DFT results

We ran HSEsol on Ga4SiSe4 [I-4] (remark: without LO-TO splitting) and found that its highest-frequency Γ mode without LO–TO splitting is 411 cm^-1.
When ZnCdTeS [Cc] is calculated with DFT-r2SCAN, the lattice thermal conductivity along the a axis at 300 K from the Boltzmann transport equation with r2SCAN is 6.18 W/m-K, the phonon thermal conductivity along b at 300 K from r²SCAN Boltzmann transport calculations is 5.91 W/m-K, the lattice thermal conductivity κ_L in the c direction at 300 K from the phonon BTE with the r2SCAN functional is 6.27 W/m-K, the κ-weighted median phonon MFP (r2SCAN, BTE, 300 K) is 153.2 nm, the direction-averaged phonon thermal conductivity of the isotopically pure crystal at 300 K from the Boltzmann transport equation with r2SCAN is 6.34 W/m-K and the proportion of heat-carrying phonon scattering due to four-phonon interactions in an r2SCAN BTE calculation at 300 K is 17.3 %.
When Ga₃ZnAs₄ [I-42m] is calculated with DFT-r2SCAN, the magnetic moment is 0.0 μB per atom.
When SnAg₄ [I4/m] is calculated with r2SCAN+rVV10, the current spin polarization P (majority minus minority) is 0.00 %, the rms group velocity of electrons at the Fermi energy is 10.77 10⁵ m/s, the ω_p,min over all directions is 6.68 eV, the resistivity × mean free path (ρλ) is 12.5 10⁻¹⁶ Ω m², the ρ_0λ along the optimal transport axis is 12.5 10⁻¹⁶ Ω m² and the worst-axis ρλ product is 12.6 10⁻¹⁶ Ω m².
We ran DFT-r2SCAN on Bi₇Ni₄Mg₃Lu₄Li₃ [R3] and found that its magnetic moment is 0.0 μB per atom.
We ran DFT-r2SCAN on VGaInO₄ [Imma] and found that its shear modulus is 68 GPa and its modulus of elasticity is 182 GPa.
When SnFeW [F-43m] is calculated with DFT-r2SCAN, the magnetic moment is 0.0 μB per atom.
When NbCo₄TlO₇ [P6₃mc] is calculated with r2SCAN+U, the mean atomic volume is 13 Å^3/atom.
We ran DFT-r2SCAN on brownmillerite dicalcium aluminate and found that its K_0 is 155 GPa.
When IrPt₃S₈ [P2/m] is calculated with DFT-r2SCAN, the magnetic moment is 0.0 μB per atom.
We ran DFT-r2SCAN on a (111)-oriented Nb₁₃Ge₃ surface [Fm-3] and found that its specific surface energy is 2.2 J m⁻².
When Ni₅CuS₄ [C2] is calculated with DFT-PBEsol, the shear modulus is 56 GPa and the modulus of elasticity is 148 GPa.
When the (100) surface of Cd2SbAs [Pca21] is calculated with r2SCAN+rVV10, the specific surface energy is 0.6 J m⁻².
We ran DFT-r2SCAN on CrYS₃ [Pnma] and found that its energy of the next band above the CBM at the same k-point, relative to the CBM is 0.06 eV, its minimum splitting between the top two valence bands near the VBM is 0.00 eV, its smallest principal effective mass of holes is 1.65 mₑ, its m_h* along the heaviest direction is 5.08 mₑ, its depth of the highest opposite-spin valence state below the valence band maximum is 0.02 eV and its VB1–VB2 splitting at the VBM is 0.28 eV.
When V₄Ta₂O₉ [P-1] is calculated with r2SCAN+U, the mean atomic volume is 11 Å^3/atom.
We ran r2SCAN+rVV10 on NbTe₃Br [C2/c] and found that its ΔE_f is -0.5 eV/atom.